Simulation summary

We ran r2SCAN on HSE06 geometries on the F–H complex (F$_{O}$–H$_{i}$) in zircon (ZrSiO$_4$) (charge +1, spin 1/2, about C1 symmetry, nucleus: Zr with 7 O at 2.12 to 2.49 Å and 1 F at 2.35 Å, with the most spin) (remark: hardly checked against measurements for such a metal; this charge is never the stable one; much of the isotropic part may be the PAW potential's error; the isotropic part is numerically unsure by about 3 MHz; the orbital term is left out, and may be large; the isotropic part lacks core polarization; in a test radical the isotropic part was over 25% off the all-electron value) and found that its isotropic hyperfine parameter a for zirconium-91 is 178 MHz. When the C–Ti complex (C$_{O}$–Ti$_{Hf}$) in HfZrO$_4$ (Pc) (polar orthorhombic phase, Hf and Zr in alternate (001) planes, charge +1, spin 1/2, on the O site with 2 Hf and 1 Zr at a mean 2.11 Å, about C1 symmetry, nucleus: Zr with 6 O at 2.03 to 2.28 Å and 1 C at 2.59 Å, 2.59 Å from the atom with the most spin) is calculated with r2SCAN on HSE06 geometries (remark: hardly checked against measurements for such a metal; this charge is never the stable one; the isotropic part is numerically unsure by about 3 MHz; the isotropic part lacks core polarization; in a test radical the isotropic part was over 25% off the all-electron value), the isotropic hyperfine parameter a for zirconium-91 is -64.9 MHz. When F on O's site next to Y on Zr's site in monoclinic ZrO2 (P21/c) (charge -1, spin 1/2, on the O site with 3 Zr at a mean 2.09 Å, about C1 symmetry, nucleus: Zr with 6 O at 2.09 to 2.30 Å and 1 F at 2.18 Å, with the most spin) is calculated with HSE06 (remark: hardly checked against measurements for such a metal; much of the isotropic part may be the PAW potential's error; the isotropic part is numerically unsure by about 3 MHz; the orbital term is left out, and may be large; the isotropic part lacks core polarization), the isotropic hyperfine parameter a for zirconium-91 is 48.5 MHz.